Computed values

cubic Nd2O7Ru2 in Fd-3m by r2SCAN → ⟨ωph⟩ 335 cm-1, Debye temperature from the first moment of the phonon density of states 642 K, widest phononic band gap 0 cm-1, phonon zero-point energy EZP 62.2 meV/atom, isochoric specific heat capacity (298 K) 0.358 J g⁻¹ K⁻¹
monoclinic GeO3Sn in C2/c by r2SCAN → centroid of the Sn-projected phonon DOS 129 cm-1, centroid of the Ge-projected phonon DOS 295 cm-1, centroid of the O-projected phonon DOS 419 cm-1